First-principles data

According to TASK, M'-type gadolinium tantalate ((001)-plane biaxial strain: -1%) has a theoretical band gap of 5.09 eV. At the PBEsol+DMFT level, the Ba-Pd-Pt-Ag compound BaPd2Pt2Ag (space group Imm2) shows a theoretical band gap of 0.00 eV. At the hybrid DFT (HSE06) level, Ca2N2F (space group C2/c) (in the unit cell of Ba2N2F) shows a theoretical band gap of 0.00 eV. According to DD-RSH-CAM, YFI2 (space group P63/mmc) ((11-20)-plane biaxial strain: +3%) has a theoretical band gap of 4.55 eV. At the hybrid DFT (HSE06) level, potassium lithium tin telluride (K2Li2SnTe4) (space group Fmm2) shows a theoretical band gap of 1.76 eV. According to DFT (r2SCAN), CsRbK2I4 (space group P2/m) (at 4 GPa) has a theoretical band gap of 4.62 eV. According to evGW@r2SCAN, Ga2TeS5 (space group P1) has a theoretical band gap of 3.36 eV. According to DFT (PBEsol), potassium hexafluoroaurate (space group R-3m) has a theoretical band gap of 2.24 eV. According to DFT (PBEsol), CdNiC2O6 (space group R-3) ((0001)-plane biaxial strain: -2%) has a theoretical band gap of 1.60 eV. According to vdW-DF-cx, LiInSi2O6 (space group C222) has a theoretical band gap of 3.55 eV. According to DFT (PBEsol), Si5C (space group Cm) has a theoretical band gap of 0.00 eV. At the hybrid DFT (HSE06) level, Sr2LuPO6 (space group Fm-3m) (initial space group: Fm-3m) shows a theoretical band gap of 6.67 eV. According to WC, lanthanum titanium aluminum germanide (LaTiAlGe2) (space group I-4m2) has a theoretical band gap of 0.00 eV. According to DFT (r2SCAN), scandium aluminum silicide (Sc3AlSi2) (space group Immm) (under +3.38% shear between [100] and [010]) has a theoretical band gap of 0.00 eV. At the DD-RSH-CAM level, Al2TeSe4 (space group I4/m) shows a theoretical band gap of 2.34 eV. According to DFT (PBEsol), the Mo-Ru compound Mo5Ru3 (space group P4/mmm) has a theoretical band gap of 0.00 eV.